Calculated properties

bare W(110), HfCl4 adsorbed on a full inhibitor layer of butanethiol (bound by BuSH → C4H9S* + ½ H2; 6.1 per nm²), 1.48 nm² cell by rev-vdW-DF2//r²SCAN+rVV10 (remark: not checked against measurements) => E_ads of the molecule (negative = bound) -0.28 eV